{"formula": "scandium digermanide", "sg": "I4_1/amd", "xc": "DFT-r2SCAN", "unscreened free-electron (Drude) plasma energy [eV]": 5.08, "smallest eigenvalue of the unscreened plasma frequency tensor [eV]": 2.98, "lowest plasmon energy [eV]": 17.18, "localized surface plasmon resonance quality factor −ε_1/ε_2 at 633 nm": 0.23, "total solar absorptance of an opaque surface [%]": 37, "visible light transmittance of a 10 nm film [%]": 24}
{"formula": "PtCu3Zn", "sg": "C2/m", "xc": "DFT-r2SCAN", "unscreened free-electron (Drude) plasma energy [eV]": 6.79, "smallest eigenvalue of the unscreened plasma frequency tensor [eV]": 6.41, "localized surface plasmon resonance quality factor −ε_1/ε_2 at 633 nm": 0.81, "total solar absorptance of an opaque surface [%]": 27, "visible light transmittance of a 10 nm film [%]": 33, "width of the energy range where the principal components of Re ε differ in sign [eV]": 0.00}
{"formula": "Pt5InSn", "sg": "P4/mmm", "xc": "DFT-r2SCAN", "unscreened free-electron (Drude) plasma energy [eV]": 4.75, "smallest eigenvalue of the unscreened plasma frequency tensor [eV]": 4.46, "lowest plasmon energy [eV]": 19.60, "localized surface plasmon resonance quality factor −ε_1/ε_2 at 633 nm": 0.08, "total solar absorptance of an opaque surface [%]": 35, "visible light transmittance of a 10 nm film [%]": 16}
{"formula": "Y3Ni2Ge4", "sg": "C2/m", "xc": "DFT-r2SCAN", "unscreened free-electron (Drude) plasma energy [eV]": 2.97, "smallest eigenvalue of the unscreened plasma frequency tensor [eV]": 2.12, "lowest plasmon energy [eV]": 15.88, "total solar absorptance of an opaque surface [%]": 49, "visible light transmittance of a 10 nm film [%]": 31, "width of the energy range where the principal components of Re ε differ in sign [eV]": 0.00}
{"formula": "Sc4Pt2AgGa", "sg": "R-3m", "xc": "DFT-r2SCAN", "unscreened free-electron (Drude) plasma energy [eV]": 4.32, "smallest eigenvalue of the unscreened plasma frequency tensor [eV]": 4.11, "lowest plasmon energy [eV]": 12.90, "localized surface plasmon resonance quality factor −ε_1/ε_2 at 633 nm": 0.24, "total solar absorptance of an opaque surface [%]": 44, "visible light transmittance of a 10 nm film [%]": 52}
{"formula": "HfTiIrPd", "sg": "F-43m", "xc": "DFT-r2SCAN", "unscreened free-electron (Drude) plasma energy [eV]": 4.62, "lowest plasmon energy [eV]": 13.17, "localized surface plasmon resonance quality factor −ε_1/ε_2 at 633 nm": 0.41, "total solar absorptance of an opaque surface [%]": 41, "visible light transmittance of a 10 nm film [%]": 46, "average imaginary part of the interband relative permittivity (800–2500 nm)": 44}
{"formula": "MgIr", "sg": "Cmmm", "xc": "DFT-r2SCAN", "unscreened free-electron (Drude) plasma energy [eV]": 4.23, "smallest eigenvalue of the unscreened plasma frequency tensor [eV]": 3.22, "lowest plasmon energy [eV]": 17.24, "localized surface plasmon resonance quality factor −ε_1/ε_2 at 633 nm": 0.16, "total solar absorptance of an opaque surface [%]": 41, "visible light transmittance of a 10 nm film [%]": 24}
{"formula": "Gd2MgGe2", "sg": "P4/mbm", "xc": "DFT-r2SCAN", "unscreened free-electron (Drude) plasma energy [eV]": 2.07, "lowest plasmon energy [eV]": 14.60, "total solar absorptance of an opaque surface [%]": 54, "visible light transmittance of a 10 nm film [%]": 24, "average imaginary part of the interband relative permittivity (800–2500 nm)": 17}
{"formula": "La2Mg4NiRu", "sg": "Amm2", "xc": "DFT-r2SCAN", "unscreened free-electron (Drude) plasma energy [eV]": 2.68, "smallest eigenvalue of the unscreened plasma frequency tensor [eV]": 2.39, "lowest plasmon energy [eV]": 11.90, "localized surface plasmon resonance quality factor −ε_1/ε_2 at 633 nm": 0.14, "total solar absorptance of an opaque surface [%]": 40, "visible light transmittance of a 10 nm film [%]": 22}
{"formula": "BaMgCu2", "sg": "R-3m", "xc": "DFT-r2SCAN", "unscreened free-electron (Drude) plasma energy [eV]": 4.86, "smallest eigenvalue of the unscreened plasma frequency tensor [eV]": 3.48, "lowest plasmon energy [eV]": 8.01, "localized surface plasmon resonance quality factor −ε_1/ε_2 at 633 nm": 1.2, "total solar absorptance of an opaque surface [%]": 36, "visible light transmittance of a 10 nm film [%]": 52}
{"formula": "CuPdPtSe4", "sg": "Imma", "xc": "DFT-r2SCAN", "unscreened free-electron (Drude) plasma energy [eV]": 2.85, "smallest eigenvalue of the unscreened plasma frequency tensor [eV]": 2.74, "lowest plasmon energy [eV]": 19.14, "total solar absorptance of an opaque surface [%]": 51, "visible light transmittance of a 10 nm film [%]": 24, "width of the energy range where the principal components of Re ε differ in sign [eV]": 0.00}
{"formula": "ordered BaMg2Ge1.5Si0.5", "sg": "P-4m2", "xc": "DFT-r2SCAN", "unscreened free-electron (Drude) plasma energy [eV]": 4.24, "smallest eigenvalue of the unscreened plasma frequency tensor [eV]": 0.63, "lowest plasmon energy [eV]": 11.89, "total solar absorptance of an opaque surface [%]": 50, "visible light transmittance of a 10 nm film [%]": 32, "width of the energy range where the principal components of Re ε differ in sign [eV]": 1.09}